| crystal | symmetry | theory | shear modulus [GPa] | Young's modulus [GPa] |
|---|---|---|---|---|
| Al3AsO6 | R-3 | r2SCAN+rVV10 | 50 | 125 |